Calculated properties

According to PBEsol+SOC, ZrSnTe (P4/nmm, tetragonal) has a phonon energy at 50% accumulation of the 77 K electrical resistivity of 14 meV.
At the r2SCAN level, TiSn2O6 (P4_2/mnm, tetragonal) (at 600 K) shows a lattice thermal conductivity along the a axis of 8.0 W/m-K, a b-axis lattice thermal conductivity of 8.0 W/m-K and a lattice thermal conductivity along [001] of 9.6 W/m-K.
According to r2SCAN, LaRh2Zn4 (P4_2/mnm, tetragonal) has a superconducting energy gap of 0.020 meV, a London length λ_L of 49 nm, a coherence length of 5000 nm, a γ (with electron-phonon mass enhancement) of 7.9 mJ/(K² mol of formula units), a density of states at the Fermi level for both spins of 0.34 per eV per atom and a plasma frequency of 4.8 eV.
According to r²SCAN+SOC, positive charge carriers (holes) in La2Pd2O5 (P4_2/m, tetragonal) (remark: The undoped crystal's own electrons and holes change the coefficient by 10 μV/K or more up to 10¹⁸ per cm³ at 900 K, and the second set's often at heavier doping and lower temperature too. Those values hang on the gap, and on giving electrons and holes the same relaxation time. r2SCAN usually makes a gap too narrow. HSE06 gives these bands a gap of 2.84 eV; The holes are so heavy that they may hop rather than move in bands, which the calculation assumes) has a S at carrier concentration 1e+18 cm⁻³ and T = 300 K of 713 μV/K, a S at carrier concentration 1e+19 cm⁻³ and T = 300 K of 515 μV/K, a S at carrier concentration 1e+20 cm⁻³ and T = 300 K of 316 μV/K and a S at carrier concentration 1e+21 cm⁻³ and T = 300 K of 117 μV/K.
At the r²SCAN+rVV10 level, RbBaPS4 (Pnma, orthorhombic) (at 300 K) shows a third-order anharmonic force in classically sampled thermal configurations as a percent of the harmonic force of 19, a 100 × τ_4ph⁻¹/τ_total⁻¹ for heat-carrying modes of 26 and a percent of lattice heat conduction due to interband phonon tunneling of 37.
According to r²SCAN+U, BaTi6O12 (C2/m, monoclinic) has an energy above hull (E_hull) of 0.0 meV/atom and a theoretical density of 4.46 g/cc.
According to r2SCAN, LaYCu2O2S2 (P4mm, tetragonal) (remark: without LO-TO splitting) has a top zone-centre optical mode of 504 cm^-1.
According to HSE06+SOC, positive charge carriers (holes) in Ga2MoO6 (P4_2/mnm, tetragonal) has a S at carrier concentration 1e+18 cm⁻³ and T = 900 K of 710 μV/K, a S at carrier concentration 1e+19 cm⁻³ and T = 900 K of 512 μV/K, a S at carrier concentration 1e+20 cm⁻³ and T = 900 K of 316 μV/K and a S at carrier concentration 1e+21 cm⁻³ and T = 900 K of 144 μV/K.
According to r2SCAN, Zn2TiON2 (Cmc2_1, orthorhombic) has a clamped-ion dielectric permittivity ε(∞) of 5.87, an ionic contribution to the dielectric constant of 6.68, a refractive index n of 2.42, a birefringence Δn of 0.282, a sub-bandgap reflectance of 0.173 and a high-frequency polarizability α_∞ of 10.7 Å³ per formula unit.
According to HSE06+SOC, electrons in Ga4As3N (P-43m) has a S at carrier concentration 1e+18 cm⁻³ and T = 600 K of -15 μV/K, a S at carrier concentration 1e+19 cm⁻³ and T = 600 K of -39 μV/K and a S at carrier concentration 1e+20 cm⁻³ and T = 600 K of -68 μV/K.
At the r2SCAN level, hexagonal La(OH)3 (P63/m) shows a Fröhlich polaron constant α of conduction electrons of 3.32, a conduction-band polaron binding energy of 192 meV, a polaron-renormalized electron effective mass of 1.3 m₀, a valence-band Fröhlich constant of 4.77, an E_bind of the hole polaron of 279 meV and an effective longitudinal optical phonon frequency of 55 meV.
At the HSE06+SOC level, positive charge carriers (holes) in BiGa2BO6 (C2/c, monoclinic) shows a S at carrier concentration 1e+18 cm⁻³ and T = 300 K of 634 μV/K, a S at carrier concentration 1e+19 cm⁻³ and T = 300 K of 436 μV/K, a S at carrier concentration 1e+20 cm⁻³ and T = 300 K of 242 μV/K and a S at carrier concentration 1e+21 cm⁻³ and T = 300 K of 82 μV/K.